First-principles data

HSE06 gives the O–B complex (ON–BSi) in sinoite (Si2N2O) (charge -1, spin 1/2, about C1 symmetry, nucleus: N with 1 B at 1.54 Å and 2 Si at 1.70 to 1.71 Å, 1.54 Å from the atom with the most spin) (remark: this charge is never the stable one) a ¹⁴N principal hyperfine coupling constant (smallest in magnitude) of 10.6 MHz, a ¹⁴N principal hyperfine coupling constant (middle by magnitude) of 10.8 MHz, a largest-magnitude principal value of the ¹⁴N hyperfine tensor of 18.2 MHz and a part of the ¹⁴N hyperfine constant a_iso due to core-electron spin polarization of -1.81 MHz. HSE06 predicts that the vacancy–Y complex (VN–YAl) in wurtzite AlN (charge -1, spin 1, about Cs symmetry, nucleus: N with 4 Al at 1.87 to 1.94 Å, 3.56 Å from the atom with the most spin, mean of 2 alike) (remark: the ground state is unsure) has a ¹⁴N principal hyperfine coupling constant (smallest in magnitude) of 12.4 MHz, a ¹⁴N principal hyperfine coupling constant (middle by magnitude) of 12.5 MHz, a largest-magnitude principal value of the ¹⁴N hyperfine tensor of 16.3 MHz and a part of the ¹⁴N hyperfine constant a_iso due to core-electron spin polarization of -0.97 MHz. HSE06 gives the vacancy–N complex (VB–NB) in h-BN (at the measured lattice, charge +1, spin 1, about C2v symmetry, nucleus: N with 3 B at 1.42 to 1.44 Å, 2.91 Å from the atom with the most spin, mean of 2 alike) a ¹⁴N principal hyperfine coupling constant (smallest in magnitude) of -0.13 MHz, a ¹⁴N principal hyperfine coupling constant (middle by magnitude) of -0.37 MHz, a largest-magnitude principal value of the ¹⁴N hyperfine tensor of 1.81 MHz and a part of the ¹⁴N hyperfine constant a_iso due to core-electron spin polarization of -0.73 MHz. HSE06 gives the Zn–As complex (ZnGa–AsN) in wurtzite GaN (charge 0, spin 1/2, about Cs symmetry, nucleus: N with 3 Ga at 1.92 to 1.93 Å and 1 Zn at 1.96 Å, 3.27 Å from the atom with the most spin) a ¹⁴N principal hyperfine coupling constant (smallest in magnitude) of 3.25 MHz, a ¹⁴N principal hyperfine coupling constant (middle by magnitude) of 3.31 MHz, a largest-magnitude principal value of the ¹⁴N hyperfine tensor of 14.1 MHz and a part of the ¹⁴N hyperfine constant a_iso due to core-electron spin polarization of -3.53 MHz.